Calculated properties

DFT (r2SCAN) predicts that an O vacancy near the interface of amorphous Al2O3 on ZnO(11-20) (1.3 Å into the amorphous Al2O3 from interface 2, at a site bonded to 2 Al + 1 Zn) (remark: one site in one model; one charge is only metastable; a lower structure may be missing; the same calculation in HSE06 missed its lab check) has a transition level above valence band of ZnO (+2/0) of 2.58 eV.